When a (001) slab of CoSeS (P2$_1$3, #198) (5.6 Å film) is calculated with vdW-DF-cx (remark: doubtful: it includes the strain energy of another functional's geometry), the surface energy is 0.94 J/m².
When neutral antisite Ni on the Pt sublattice (NiPt) (next to 7 Al and 1 Ni) in Pt$_3$NiCuAl$_7$ (Amm2, #38) (24-atom cell, from the pure elements) is calculated with optB88-vdW (remark: doubtful: it includes the strain energy of another functional's geometry), the formation energy is 1.20 eV.
We ran r2SCAN meta-GGA on CsRb$_3$Ir$_2$Cl$_2$Br$_{10}$ (Pmm2, #25) and found that its calculated electronic band gap is 0.00 eV.
When Fe$_6$InGaB (P$\bar{6}$, #174) is calculated with PET-OMat-S (machine-learned potential), the cell volume per atom is 12.5 Å3/atom.
We ran r2SCAN meta-GGA on AlInB8P6Sb4 (Pm) and found that its hole effective mass (harmonic mean over directions) is 0.288 m_0.
When a neutral In-on-Nb antisite in Nb2In (I4/mmm) (27-atom cell, Nb-rich) is calculated with GGA-PBEsol, the formation energy is 0.44 eV.
When the neutral B interstitial (B$_{i}$) in In$_3$S$_4$ (P$\bar{1}$, #2) (35-atom cell, In-rich) is calculated with PET-MAD-S 1.6 (machine-learned potential), the formation energy is 1.27 eV.
We ran MS1 on MgRuIrSn (F$\bar{4}$3m, #216) and found that its electronic density of states near the Fermi level (within about 0.4 eV) is 0.401 states/eV per atom.
We ran TM on a sheet of Bi2Te3 (Pnma) (2 layers) and found that its ionization potential is 5.06 eV. When Bi2Te3 (R-3m) is measured, the ionisation energy is 5.3 eV (photoemission threshold).
We ran HSE06 hybrid DFT on As substituting for S in Ba3SSe2 (C2/c) (1 in 6) and found that its calculated largest gap near E$_F$ is 1.065 eV, its calculated HOMO-LUMO gap is 1.006 eV and its net μ$_{spin}$ per cell is 1 μB.
We ran r2SCAN meta-GGA on CuAgAl$_2$STe$_3$ (P1, #1) and found that its m$_e$* is 0.18 m_0.
We ran MACE-MPA-0 (machine-learned potential) on a neutral Cr-on-Ti antisite in Ti2CrCN2 (Immm) (30-atom cell, from the pure elements) and found that its formation energy is 2.51 eV.
When the (100) surface of AlSiP3 (Pnma) (11.7 Å film) is calculated with HSE06 hybrid DFT (remark: doubtful: the cells may differ in a second way, such as a distortion that only some of them made, so their differences needn't come from the stated change), the calculated minimum direct band gap is 1.045 eV.
When a neutral vacancy on the Ni sublattice (VNi) in Ba$_2$NiGe (R3m, #160) (28-atom cell) is calculated with r2SCAN meta-GGA, the average outward movement of the atoms coordinating the defect site is 0.246 angstrom and the largest atomic shift in the host crystal is 0.246 angstrom.
We ran HSE06@PBE on a (0001) slab of α-gallia (R$\bar{3}$c, #167) (6.7 Å film) and found that its ionization potential is 8.20 eV.
We ran r2SCAN meta-GGA on a (110) slab of HfPdNi (I4mm, #107) (9.3 Å film) and found that its surface energy is 1.71 J/m².
When the (11-20) surface of Co2PtTe6 (P-31m) (13.4 Å film) is calculated with HSE03 (remark: doubtful: it includes the strain energy of another functional's geometry), the surface energy is 0.79 J/m².
When a 2D form of InSb$_3$STe$_5$ (Cm, #8) (1 layer) is calculated with rVV10 (remark: doubtful), the ionization potential is 5.26 eV.
We ran HSE06 hybrid DFT on the (100) surface of Rb2KOCl (Cmcm) (8.2 Å film) and found that its mean nearest-neighbour distance is 2.682 angstrom, its z$_{max}$ − z$_{min}$ of the slab's atomic positions is 7.089 angstrom and its shortest nearest-neighbor distance is 2.506 angstrom.
When TiVCrMn (P4mm, #99) is calculated with vdW-DF2 (remark: doubtful: the cells may be in different spin or electronic states, so their differences needn't come from the stated change), the electronic density of states near the Fermi level (within about 0.2 eV) is 0.956 states/eV per atom.
When the neutral Cu interstitial (Cu$_{i}$) in RuTlTeO$_6$ (P312, #149) (27-atom cell) is calculated with BEEF-vdW, the electronic density of states near the Fermi level (within about 0.4 eV) is 0.434 states/eV per atom, the spin polarization near the Fermi level is -31.34 %, the net μ$_{spin}$ per cell is 3.408 μB and the highest spin moment of any atom is 1.022 μB.
We ran N12 on Ni replacing Pd (Ni$_{Pd}$) in Nb$_6$VPd (I4/mmm, #139) (1 in 4) (remark: doubtful: it includes the strain energy of another functional's geometry) and found that its ΔE$_{sub}$ is 0.40 eV.
When Ge replacing As (GeAs) (site 3 of 4) in InGa$_2$Al$_3$As$_6$ (R3, #146) (1 in 24) is calculated with GGA-PBEsol, the calculated largest gap near E$_F$ is 0.679 eV and the calculated HOMO-LUMO gap is 0.000 eV.
We ran r2SCAN+rVV10 on Ca$_2$MnSnSe$_4$ (P2/m, #10) and found that its highest spin moment of any atom is 4.648 μB.
We ran r2SCAN meta-GGA on a neutral Ga-on-P antisite (site 1 of 3) in In5GaP3As3 (Cm) (36-atom cell, from the pure elements) (remark: doubtful) and found that its formation energy is 2.31 eV.
When a (101) slab of RhPt$_4$Al$_5$ (P4/m, #83) (11.3 Å film) is calculated with GGA-PBEsol, the work function Φ is 4.68 eV.
We ran CAM-B3LYP on a neutral vacancy on the Sr sublattice (v$_{Sr}$) (23-fold site) in Sr$_3$VSi$_2$O$_8$ (P$\bar{3}$m1, #164) (42-atom cell) and found that its net μ$_{spin}$ per cell is 7 μB.
We ran r2SCAN meta-GGA on Ti$_2$TaCrN$_3$ (C2/m, #12) and found that its density ρ is 8.226 g cm⁻³, its mean nearest-neighbour distance is 2.059 angstrom, its average nearest-neighbor distance around Cr (CN = 4) is 2.078 angstrom and its average nearest-neighbor distance around Ta (CN = 4) is 2.121 angstrom.
When a (11$\bar{2}$0) slab of RhCu$_3$Al$_6$ (P3m1, #156) (8.3 Å film) is calculated with PET-MAD-S 1.6 (machine-learned potential), the surface energy is 1.42 J/m².
We ran PET-OMat-S (machine-learned potential) on MgRh$_2$Si (Cmcm, #63) (remark: without LO-TO splitting) and found that its highest optical phonon frequency at Γ is 425 cm⁻¹.
We ran GGA-PBEsol on a neutral vacancy on the Br sublattice (VBr) (site 2 of 2) in NaSr$_2$InBr$_6$ (R3, #146) (30-atom cell) and found that its net μ$_{spin}$ per cell is 1 μB and its highest spin moment of any atom is 0.090 μB.
We ran rVV10 on a 2D form of WReS$_4$ (Pmmn, #59) (1 layer) and found that its electronic density of states near the Fermi level (within about 0.2 eV) is 0.528 states/eV per atom.